Computed values

1. W(110) (clean surface), reaction MoO2Cl2 → MoO2Cl* + Cl* at a full inhibitor layer of butanal (bound by butanal → C4H7O* + ½ H2; 4.0 per nm²), 1.48 nm² supercell: r2SCAN+rVV10 (remark: not checked against measurements) apparent barrier (transition state vs. separated reactants) -0.66 eV, reaction barrier from the adsorbed state 0.96 eV, reaction energy from the separated reactants to the adsorbed products -1.39 eV